With harmonic transition-state theory on r2SCAN+rVV10//rev-vdW-DF2, we obtain for the reaction HMe-amd* → Me-amd* + H* on Si-terminated IrSi(011) (axes b < a < c) (HMe-amd: N,N'-dimethylacetamidine, Me-amd: N,N'-dimethylacetamidinate) (remark: the same calculation in rev-vdW-DF2 missed its lab check on barriers) a log10 of the forward rate coefficient in s⁻¹ at 200 °C of 6.9, a log10 of the forward rate coefficient in s⁻¹ at 300 °C of 8.0, a log10 of the forward rate coefficient in s⁻¹ at 400 °C of 8.8, a 300 °C reverse rate constant per site at unit coverages, log10(k/s⁻¹) of 4.4 and a log10 of the reactive sticking coefficient at 300 °C of 0.0.